Computed values

the reaction cyclo[CH2CH2CH2CHCH]* → cyclo[CH2CH2CHCHCH]* + H* on Si-terminated hexagonal MoSi2(10-11) by RPBE//rev-vdW-DF2 (remark: a much lower path may exist) -> activation energy from the adsorbed reactant 1.62 eV, apparent activation energy relative to the gas-phase reactant 1.10 eV
the reaction HCOOH* → HCOO* + H* on Ni(111) by optB88-vdW//rev-vdW-DF2 (remark: the same calculation in rev-vdW-DF2 missed its lab check) -> activation energy from the adsorbed reactant 0.38 eV, apparent activation energy relative to the gas-phase reactant -0.34 eV
bond scission of adsorbed CH3CH2CH2CH3 that gives CH3CH2CH2CH2* and H* on rhodium (111) by RPBE//rev-vdW-DF2 (remark: the reactant is unbound in this method, so this means little) -> activation energy from the adsorbed reactant 0.84 eV
the reaction CH3C(CH)N* → CH3CN* + CH* on Mo(110) by optB88-vdW//rev-vdW-DF2 (remark: the same calculation in rev-vdW-DF2 missed its lab check) -> activation energy from the adsorbed reactant 0.69 eV
loss of one O atom from adsorbed RuO3 to the Ru(0001) surface, leaving RuO2* and O*, at a nitrogen precoverage of 5.9 atoms per nm², periodic surface cell of 1.02 square nanometres by RPBE//rev-vdW-DF2 -> activation energy from the adsorbed reactant 0.21 eV, reverse activation barrier from the separately adsorbed products 0.62 eV, coverage-induced shift of the transition-state energy from its clean-surface value, both relative to the gas phase 1.14 eV
bond scission of adsorbed Al(CH3)I2 that gives Al(CH3)I* and I* on copper (111) by optB88-vdW//rev-vdW-DF2 (remark: the same calculation in rev-vdW-DF2 missed its lab check) -> activation energy from the adsorbed reactant 0.04 eV, apparent activation energy relative to the gas-phase reactant -2.15 eV
reaction Al(CH3)2(Cp)* → Al(CH3)(Cp)* + CH3* on Al/Ir-terminated IrAl(110) by rev-vdW-DF2 (remark: this method missed its lab check; close to its periodic image, so may depend on the cell's size) -> activation energy from the adsorbed reactant 0.32 eV, apparent activation energy relative to the gas-phase reactant -2.75 eV
the reaction Si2H6* → SiH3SiH2* + H* on Si-terminated C54-TiSi2(111) precovered with 8.8 Si per nm², 1.36 nm² cell by rev-vdW-DF2 (remark: this method missed its lab check on clean surfaces' barriers) -> activation energy from the adsorbed reactant 0.82 eV, reverse activation barrier from the separately adsorbed products 1.45 eV, apparent activation energy relative to the gas-phase reactant 0.45 eV
the reaction Co(iPr-amd)2* → Co(CH3CH(CH3)NC(CH2)NCH(CH3)CH3)(iPr-amd)* + H* on Si-terminated CoSi2(111) precovered with 5.4 Cl per nm², 1.49 nm² cell, iPr-amd: N,N'-diisopropylacetamidinate by r2SCAN+rVV10//rev-vdW-DF2 (remark: the same calculation in rev-vdW-DF2 missed its lab check on clean surfaces' barriers; includes a transfer of charge that depends on the cell, and is probably overstated; may be bound too weakly, as this method favours another spin) -> activation energy from the adsorbed reactant 1.39 eV
SiF2* dissociation to SiF* + F* on Ni-terminated δ-Ni2Si(100) (cell axes ordered b < a < c) by RPBE//rev-vdW-DF2 -> activation energy from the adsorbed reactant 1.00 eV, apparent activation energy relative to the gas-phase reactant -0.76 eV
dissociation of adsorbed HCN into adsorbed CH and N on the Co/Si-terminated CoSi(100) surface by RPBE//rev-vdW-DF2 -> activation energy from the adsorbed reactant 1.60 eV, apparent activation energy relative to the gas-phase reactant 0.93 eV
SiI2N(CH3)2* dissociation to SiIN(CH3)2* + I* over Si-terminated TiSi(210) (lattice constants b < c < a) by RPBE//rev-vdW-DF2 -> activation energy from the adsorbed reactant 0.09 eV